Simulation summary

r2SCAN+rVV10 predicts that TcBr4 (technetium bromide) (P2/c) has a ΔEf of -0.6 eV per atom.
r2SCAN gives intermetallic Sc4Mg3Cu (P4/mmm) an atomic volume of 22 Å³ per atom.
r2SCAN+rVV10 gives CsAuI6 (P-1) a calculated VBM–CBM gap of 0.8 eV.
r2SCAN+U gives Li3Ni(CO3)(PO4) (P21/m) an energy above hull (E_hull) of 51 meV/atom and a theoretical density of 3.03 g/cc.
r2SCAN predicts that intermetallic CrCu4Sn (F-43m) has a real part of the dielectric function at 633 nm of -11 and an imaginary part of the relative permittivity at 633 nm of 37.
r2SCAN gives NaCr3V2Se8 (sodium chromium vanadium selenide) (C2/m) a Cr 3d PDOS per atom integrated over occupied states of 4.7, an occupied Cr 3d band center relative to the valence band maximum of -2.32 eV, a V 3d PDOS per atom integrated over occupied states of 3.7, an occupied V 3d band center relative to the valence band maximum of -1.84 eV, a Se 4p PDOS per atom integrated over occupied states of 4.7 and an occupied Se 4p band center relative to the valence band maximum of -3.10 eV.
r2SCAN+rVV10 gives K2Pb2US6 (C2/m) a ΔEf of -1.2 eV per atom.
r2SCAN+U predicts that KLi3Fe(C2O4)3 (C2/c) has a μ_Fe of 3.50 μ_B.